Calculated properties

formula & case & method & remark & result \\
\hline
H-terminated Ge(111) (one H per surface Ge atom) & etch step (*Ge)Ge(OH)3 + H2O(g) + NH3(g) → *GeH + Ge(OH)4(g) + NH3(g) (H2O breaking the last Ge-Ge back bond, with NH3 as the proton's relay; once the site has reacted with 2 H2O), simulation box with 1.25 nm² in-plane area & RPBE//r²SCAN+rVV10 & not checked against measurements; may include the relief of strain in an etched pit & E$_{rxn}$ (non-interacting products minus non-interacting reactants) -0.56 eV; energy of reaction from infinitely separated reactants to surface-bound products prior to desorption -0.19 eV; energy cost of releasing both volatile products from the surface into the gas phase -0.37 eV \\
N$_2$H$_4$(ads) → NH$_2$NH(ads) + H(ads) on Ir(211) at a F precoverage of 12.8 nm⁻² & slab area 1.09 × 10⁻¹⁴ cm² per cell & optB88-vdW//rev-vdW-DF2 & not checked against measurements; the layer rearranges into a higher form than its reference, and a lower one may exist & ΔE of reaction with adsorbates at infinite separation 1.00 eV \\
the reaction Al(N(CH3)2)Cl* → AlCl* + N(CH3)2* on Al/Cu-terminated η2-CuAl(001) (axes b < c < a) & - & RPBE//rev-vdW-DF2 & this method puts whole depositions too far uphill & ΔE of reaction with adsorbates at infinite separation 0.64 eV \\